First-principles data

Task: estimate the r2SCAN+rVV10 result for Ta14S29 (P1).
Answer: ΔHf -1.14 eV per atom

Task: estimate the r2SCAN+rVV10 result for LiZn4AuSi4F30 (#2).
Answer: ΔHf -2.83 eV per atom

Task: estimate the r2SCAN+rVV10 result for ZnNiP2S6 (C2).
Answer: ΔHf -0.48 eV per atom

Task: estimate the DFT (r2SCAN) result for ScTi2N3 (#71).
Answer: ΔHf -2.01 eV per atom

Q: What does DFT (r2SCAN) give for Ca6GeO8 (#225)?
A: The ΔHf is -2.95 eV per atom.

Task: estimate the r2SCAN+rVV10 result for Pb2PtSn3O12 (#13).
Answer: ΔHf -1.40 eV per atom

Q: What does DFT (r2SCAN) give for NpHO (#166)?
A: The ΔHf is -2.21 eV per atom.

Q: What does hybrid DFT (HSE06) give for Sr3Al2O5F2 (I4/mmm)?
A: The ΔHf is -3.29 eV per atom.